DFT results

Q: What does r2SCAN + SOC give for hole-type charge carriers in Sc2Te3 in C2/m (remark: The undoped crystal's own electrons and holes change the coefficient by 10 μV/K or more up to 10¹⁹ per cm³ at 300 K, up to 10²⁰ at 600 K and up to 10²⁰ at 900 K, and the second set's often at heavier doping and lower temperature too. Those values, of which some even have their sign reversed, hang on the overlap, and on giving electrons and holes the same relaxation time. r2SCAN can close a real gap. HSE06 gives these bands a gap of 0.22 eV)?
A: The thermoelectric power (TEP) at 600 K with doping of 1e+18 per cubic centimetre is -15 μV K⁻¹, the thermoelectric power (TEP) at 600 K with doping of 1e+19 per cubic centimetre is 0 μV K⁻¹ and the thermoelectric power (TEP) at 600 K with doping of 1e+20 per cubic centimetre is 78 μV K⁻¹.

Task: estimate the r2SCAN + SOC result for conduction electrons in ScNbPt2Sn2 in Pmn21 (remark: The undoped crystal's own electrons and holes change the coefficient by 10 μV/K or more up to 10¹⁸ per cm³ at 600 K and up to 10¹⁹ at 900 K, and the second set's often at heavier doping and lower temperature too. Those values hang on the gap, and on giving electrons and holes the same relaxation time. HSE06 gives these bands a gap of 0.88 eV).
Answer: thermoelectric power (TEP) at 600 K with doping of 1e+18 per cubic centimetre -428 μV K⁻¹, thermoelectric power (TEP) at 600 K with doping of 1e+19 per cubic centimetre -433 μV K⁻¹, thermoelectric power (TEP) at 600 K with doping of 1e+20 per cubic centimetre -245 μV K⁻¹ and thermoelectric power (TEP) at 600 K with doping of 1e+21 per cubic centimetre -95 μV K⁻¹

Q: What does r2SCAN + SOC give for hole-type charge carriers in Na2UTeO7 in Ama2 (remark: The holes are so heavy that they may hop rather than move in bands, which the calculation assumes)?
A: The thermoelectric power (TEP) at 600 K with doping of 1e+18 per cubic centimetre is 795 μV K⁻¹, the thermoelectric power (TEP) at 600 K with doping of 1e+19 per cubic centimetre is 597 μV K⁻¹, the thermoelectric power (TEP) at 600 K with doping of 1e+20 per cubic centimetre is 398 μV K⁻¹ and the thermoelectric power (TEP) at 600 K with doping of 1e+21 per cubic centimetre is 196 μV K⁻¹.

Task: estimate the r2SCAN + SOC result for conduction electrons in CaMg2P2 in P-3m1.
Answer: thermoelectric power (TEP) at 600 K with doping of 1e+18 per cubic centimetre -638 μV K⁻¹, thermoelectric power (TEP) at 600 K with doping of 1e+19 per cubic centimetre -440 μV K⁻¹, thermoelectric power (TEP) at 600 K with doping of 1e+20 per cubic centimetre -246 μV K⁻¹ and thermoelectric power (TEP) at 600 K with doping of 1e+21 per cubic centimetre -82 μV K⁻¹

Q: What does r2SCAN + SOC give for holes in BiMgVO5 in P21/c?
A: The thermoelectric power (TEP) at 600 K with doping of 1e+18 per cubic centimetre is 801 μV K⁻¹, the thermoelectric power (TEP) at 600 K with doping of 1e+19 per cubic centimetre is 603 μV K⁻¹, the thermoelectric power (TEP) at 600 K with doping of 1e+20 per cubic centimetre is 404 μV K⁻¹ and the thermoelectric power (TEP) at 600 K with doping of 1e+21 per cubic centimetre is 203 μV K⁻¹.

Task: estimate the HSE06 + SOC result for conduction electrons in Bi3InS6 in Cmc21.
Answer: thermoelectric power (TEP) at 600 K with doping of 1e+18 per cubic centimetre -642 μV K⁻¹, thermoelectric power (TEP) at 600 K with doping of 1e+19 per cubic centimetre -445 μV K⁻¹, thermoelectric power (TEP) at 600 K with doping of 1e+20 per cubic centimetre -252 μV K⁻¹ and thermoelectric power (TEP) at 600 K with doping of 1e+21 per cubic centimetre -82 μV K⁻¹

Task: estimate the HSE06 + SOC result for conduction electrons in Mg2TaN3 in Cmc21.
Answer: thermoelectric power (TEP) at 600 K with doping of 1e+18 per cubic centimetre -630 μV K⁻¹, thermoelectric power (TEP) at 600 K with doping of 1e+19 per cubic centimetre -432 μV K⁻¹, thermoelectric power (TEP) at 600 K with doping of 1e+20 per cubic centimetre -245 μV K⁻¹ and thermoelectric power (TEP) at 600 K with doping of 1e+21 per cubic centimetre -105 μV K⁻¹

Task: estimate the HSE06 + SOC result for holes in Ba3(BO3)As in P63/mmc.
Answer: thermoelectric power (TEP) at 600 K with doping of 1e+18 per cubic centimetre 688 μV K⁻¹, thermoelectric power (TEP) at 600 K with doping of 1e+19 per cubic centimetre 490 μV K⁻¹, thermoelectric power (TEP) at 600 K with doping of 1e+20 per cubic centimetre 291 μV K⁻¹ and thermoelectric power (TEP) at 600 K with doping of 1e+21 per cubic centimetre 87 μV K⁻¹

Q: What does HSE06 + SOC give for electrons in KMgP3O9 in P-6c2?
A: The thermoelectric power (TEP) at 600 K with doping of 1e+18 per cubic centimetre is -498 μV K⁻¹, the thermoelectric power (TEP) at 600 K with doping of 1e+19 per cubic centimetre is -302 μV K⁻¹ and the thermoelectric power (TEP) at 600 K with doping of 1e+20 per cubic centimetre is -128 μV K⁻¹.

Q: What does HSE06 + SOC give for conduction electrons in TiTa(PO4)3 in R3c (remark: The electrons are so heavy that they may hop rather than move in bands, which the calculation assumes)?
A: The thermoelectric power (TEP) at 600 K with doping of 1e+18 per cubic centimetre is -802 μV K⁻¹, the thermoelectric power (TEP) at 600 K with doping of 1e+19 per cubic centimetre is -603 μV K⁻¹, the thermoelectric power (TEP) at 600 K with doping of 1e+20 per cubic centimetre is -405 μV K⁻¹ and the thermoelectric power (TEP) at 600 K with doping of 1e+21 per cubic centimetre is -204 μV K⁻¹.

Task: estimate the r2SCAN + SOC result for electrons in BaBiO2Cl in Cmcm.
Answer: thermoelectric power (TEP) at 600 K with doping of 1e+18 per cubic centimetre -683 μV K⁻¹, thermoelectric power (TEP) at 600 K with doping of 1e+19 per cubic centimetre -484 μV K⁻¹, thermoelectric power (TEP) at 600 K with doping of 1e+20 per cubic centimetre -288 μV K⁻¹ and thermoelectric power (TEP) at 600 K with doping of 1e+21 per cubic centimetre -103 μV K⁻¹

Task: estimate the r2SCAN + SOC result for electrons in CuSbF6 in Fm-3m (remark: The undoped crystal's own electrons and holes change the coefficient by 10 μV/K or more up to 10²⁰ per cm³ at 300 K, up to 10²⁰ at 600 K and up to 10²⁰ at 900 K, and the second set's often at heavier doping and lower temperature too. Those values hang on the overlap, and on giving electrons and holes the same relaxation time. r2SCAN can close a real gap. HSE06 gives these bands a gap of 0.42 eV).
Answer: thermoelectric power (TEP) at 600 K with doping of 1e+18 per cubic centimetre -30 μV K⁻¹, thermoelectric power (TEP) at 600 K with doping of 1e+19 per cubic centimetre -30 μV K⁻¹, thermoelectric power (TEP) at 600 K with doping of 1e+20 per cubic centimetre -34 μV K⁻¹ and thermoelectric power (TEP) at 600 K with doping of 1e+21 per cubic centimetre -34 μV K⁻¹

Q: What does HSE06 + SOC give for conduction electrons in BaY2S4 in Pnma?
A: The thermoelectric power (TEP) at 600 K with doping of 1e+18 per cubic centimetre is -514 μV K⁻¹, the thermoelectric power (TEP) at 600 K with doping of 1e+19 per cubic centimetre is -318 μV K⁻¹ and the thermoelectric power (TEP) at 600 K with doping of 1e+20 per cubic centimetre is -139 μV K⁻¹.

Q: What does r2SCAN + SOC give for holes in InGeTe3 in R-3 (remark: The undoped crystal's own electrons and holes change the coefficient by 10 μV/K or more up to 10¹⁹ per cm³ at 900 K, and the second set's often at heavier doping and lower temperature too. Those values hang on the gap, and on giving electrons and holes the same relaxation time. r2SCAN usually makes a gap too narrow. HSE06 gives these bands a gap of 0.95 eV)?
A: The thermoelectric power (TEP) at 600 K with doping of 1e+18 per cubic centimetre is 586 μV K⁻¹, the thermoelectric power (TEP) at 600 K with doping of 1e+19 per cubic centimetre is 397 μV K⁻¹, the thermoelectric power (TEP) at 600 K with doping of 1e+20 per cubic centimetre is 224 μV K⁻¹ and the thermoelectric power (TEP) at 600 K with doping of 1e+21 per cubic centimetre is 93 μV K⁻¹.

Task: estimate the r2SCAN + SOC result for conduction electrons in high-temperature Ru2Ge3 (remark: The undoped crystal's own electrons and holes change the coefficient by 10 μV/K or more up to 10¹⁹ per cm³ at 600 K and up to 10²⁰ at 900 K, and the second set's often at heavier doping and lower temperature too. Those values, of which some even have their sign reversed, hang on the gap, and on giving electrons and holes the same relaxation time. HSE06 gives these bands a gap of 0.78 eV).
Answer: thermoelectric power (TEP) at 600 K with doping of 1e+18 per cubic centimetre 174 μV K⁻¹, thermoelectric power (TEP) at 600 K with doping of 1e+19 per cubic centimetre -473 μV K⁻¹, thermoelectric power (TEP) at 600 K with doping of 1e+20 per cubic centimetre -359 μV K⁻¹ and thermoelectric power (TEP) at 600 K with doping of 1e+21 per cubic centimetre -173 μV K⁻¹

Q: What does HSE06 + SOC give for hole-type charge carriers in SrAgScTe3 in P21/m?
A: The thermoelectric power (TEP) at 600 K with doping of 1e+18 per cubic centimetre is 508 μV K⁻¹, the thermoelectric power (TEP) at 600 K with doping of 1e+19 per cubic centimetre is 315 μV K⁻¹, the thermoelectric power (TEP) at 600 K with doping of 1e+20 per cubic centimetre is 153 μV K⁻¹ and the thermoelectric power (TEP) at 600 K with doping of 1e+21 per cubic centimetre is 51 μV K⁻¹.

Q: What does r2SCAN + SOC give for hole-type charge carriers in GeO in Pmn21?
A: The thermoelectric power (TEP) at 600 K with doping of 1e+18 per cubic centimetre is 569 μV K⁻¹, the thermoelectric power (TEP) at 600 K with doping of 1e+19 per cubic centimetre is 372 μV K⁻¹, the thermoelectric power (TEP) at 600 K with doping of 1e+20 per cubic centimetre is 186 μV K⁻¹ and the thermoelectric power (TEP) at 600 K with doping of 1e+21 per cubic centimetre is 59 μV K⁻¹.

Task: estimate the r2SCAN + SOC result for electrons in SrAs2O6 in P63/mcm.
Answer: thermoelectric power (TEP) at 600 K with doping of 1e+18 per cubic centimetre -492 μV K⁻¹, thermoelectric power (TEP) at 600 K with doping of 1e+19 per cubic centimetre -296 μV K⁻¹ and thermoelectric power (TEP) at 600 K with doping of 1e+20 per cubic centimetre -126 μV K⁻¹

Task: estimate the HSE06 + SOC result for hole-type charge carriers in YGaTe3 in Ama2.
Answer: thermoelectric power (TEP) at 600 K with doping of 1e+18 per cubic centimetre 491 μV K⁻¹, thermoelectric power (TEP) at 600 K with doping of 1e+19 per cubic centimetre 297 μV K⁻¹, thermoelectric power (TEP) at 600 K with doping of 1e+20 per cubic centimetre 122 μV K⁻¹ and thermoelectric power (TEP) at 600 K with doping of 1e+21 per cubic centimetre 46 μV K⁻¹

Task: estimate the r2SCAN + SOC result for conduction electrons in HgCd2S3 in Cc.
Answer: thermoelectric power (TEP) at 600 K with doping of 1e+18 per cubic centimetre -314 μV K⁻¹, thermoelectric power (TEP) at 600 K with doping of 1e+19 per cubic centimetre -141 μV K⁻¹ and thermoelectric power (TEP) at 600 K with doping of 1e+20 per cubic centimetre -47 μV K⁻¹

Task: estimate the r2SCAN + SOC result for conduction electrons in RhSnSbO6 in P42nm.
Answer: thermoelectric power (TEP) at 600 K with doping of 1e+18 per cubic centimetre -564 μV K⁻¹, thermoelectric power (TEP) at 600 K with doping of 1e+19 per cubic centimetre -369 μV K⁻¹, thermoelectric power (TEP) at 600 K with doping of 1e+20 per cubic centimetre -194 μV K⁻¹ and thermoelectric power (TEP) at 600 K with doping of 1e+21 per cubic centimetre -82 μV K⁻¹

Q: What does HSE06 + SOC give for conduction electrons in Ba2Ag2TeSF2 in P4mm?
A: The thermoelectric power (TEP) at 600 K with doping of 1e+18 per cubic centimetre is -451 μV K⁻¹, the thermoelectric power (TEP) at 600 K with doping of 1e+19 per cubic centimetre is -258 μV K⁻¹ and the thermoelectric power (TEP) at 600 K with doping of 1e+20 per cubic centimetre is -98 μV K⁻¹.

Task: estimate the HSE06 + SOC result for hole-type charge carriers in WMoO6 in R3m.
Answer: thermoelectric power (TEP) at 600 K with doping of 1e+18 per cubic centimetre 817 μV K⁻¹, thermoelectric power (TEP) at 600 K with doping of 1e+19 per cubic centimetre 618 μV K⁻¹, thermoelectric power (TEP) at 600 K with doping of 1e+20 per cubic centimetre 420 μV K⁻¹ and thermoelectric power (TEP) at 600 K with doping of 1e+21 per cubic centimetre 222 μV K⁻¹

Q: What does HSE06 + SOC give for holes in baddeleyite-type NbON in P21/c?
A: The thermoelectric power (TEP) at 600 K with doping of 1e+18 per cubic centimetre is 752 μV K⁻¹, the thermoelectric power (TEP) at 600 K with doping of 1e+19 per cubic centimetre is 554 μV K⁻¹, the thermoelectric power (TEP) at 600 K with doping of 1e+20 per cubic centimetre is 358 μV K⁻¹ and the thermoelectric power (TEP) at 600 K with doping of 1e+21 per cubic centimetre is 184 μV K⁻¹.

Q: What does r2SCAN + SOC give for conduction electrons in Ba3In2O6 in I4/mmm?
A: The thermoelectric power (TEP) at 600 K with doping of 1e+18 per cubic centimetre is -478 μV K⁻¹, the thermoelectric power (TEP) at 600 K with doping of 1e+19 per cubic centimetre is -284 μV K⁻¹ and the thermoelectric power (TEP) at 600 K with doping of 1e+20 per cubic centimetre is -119 μV K⁻¹.

Q: What does HSE06 + SOC give for hole-type charge carriers in ZnPdF6 in R-3?
A: The thermoelectric power (TEP) at 600 K with doping of 1e+18 per cubic centimetre is 818 μV K⁻¹, the thermoelectric power (TEP) at 600 K with doping of 1e+19 per cubic centimetre is 620 μV K⁻¹, the thermoelectric power (TEP) at 600 K with doping of 1e+20 per cubic centimetre is 422 μV K⁻¹ and the thermoelectric power (TEP) at 600 K with doping of 1e+21 per cubic centimetre is 225 μV K⁻¹.

Task: estimate the r2SCAN + SOC result for conduction electrons in TiRuGe in Ima2 (remark: The undoped crystal's own electrons and holes change the coefficient by 10 μV/K or more up to 10²¹ per cm³ at 300 K, up to 10²¹ at 600 K and up to 10²¹ at 900 K, and the second set's often at heavier doping and lower temperature too. Those values, of which some even have their sign reversed, hang on the overlap, and on giving electrons and holes the same relaxation time. HSE06 gives these bands no gap).
Answer: thermoelectric power (TEP) at 600 K with doping of 1e+18 per cubic centimetre -3 μV K⁻¹, thermoelectric power (TEP) at 600 K with doping of 1e+19 per cubic centimetre -3 μV K⁻¹, thermoelectric power (TEP) at 600 K with doping of 1e+20 per cubic centimetre -3 μV K⁻¹ and thermoelectric power (TEP) at 600 K with doping of 1e+21 per cubic centimetre -6 μV K⁻¹

Task: estimate the HSE06 + SOC result for holes in CdC10N2H8I2 in Cmmm.
Answer: thermoelectric power (TEP) at 600 K with doping of 1e+18 per cubic centimetre 648 μV K⁻¹, thermoelectric power (TEP) at 600 K with doping of 1e+19 per cubic centimetre 450 μV K⁻¹, thermoelectric power (TEP) at 600 K with doping of 1e+20 per cubic centimetre 250 μV K⁻¹ and thermoelectric power (TEP) at 600 K with doping of 1e+21 per cubic centimetre 35 μV K⁻¹

Q: What does HSE give for electrons in Rb3Er(PO4)2 in P-3m1?
A: The thermoelectric power (TEP) at 600 K with doping of 1e+18 per cubic centimetre is -482 μV K⁻¹, the thermoelectric power (TEP) at 600 K with doping of 1e+19 per cubic centimetre is -287 μV K⁻¹ and the thermoelectric power (TEP) at 600 K with doping of 1e+20 per cubic centimetre is -116 μV K⁻¹.

Task: estimate the HSE06 + SOC result for conduction electrons in K2UO4 in I4/mmm.
Answer: thermoelectric power (TEP) at 600 K with doping of 1e+18 per cubic centimetre -695 μV K⁻¹, thermoelectric power (TEP) at 600 K with doping of 1e+19 per cubic centimetre -497 μV K⁻¹, thermoelectric power (TEP) at 600 K with doping of 1e+20 per cubic centimetre -300 μV K⁻¹ and thermoelectric power (TEP) at 600 K with doping of 1e+21 per cubic centimetre -125 μV K⁻¹

Task: estimate the HSE06 + SOC result for holes in LaAg3Se3 in R-3.
Answer: thermoelectric power (TEP) at 600 K with doping of 1e+18 per cubic centimetre 572 μV K⁻¹, thermoelectric power (TEP) at 600 K with doping of 1e+19 per cubic centimetre 379 μV K⁻¹, thermoelectric power (TEP) at 600 K with doping of 1e+20 per cubic centimetre 222 μV K⁻¹ and thermoelectric power (TEP) at 600 K with doping of 1e+21 per cubic centimetre 102 μV K⁻¹

Task: estimate the HSE06 + SOC result for hole-type charge carriers in Cu2In2SeS3 in C2.
Answer: thermoelectric power (TEP) at 600 K with doping of 1e+18 per cubic centimetre 680 μV K⁻¹, thermoelectric power (TEP) at 600 K with doping of 1e+19 per cubic centimetre 482 μV K⁻¹, thermoelectric power (TEP) at 600 K with doping of 1e+20 per cubic centimetre 288 μV K⁻¹ and thermoelectric power (TEP) at 600 K with doping of 1e+21 per cubic centimetre 120 μV K⁻¹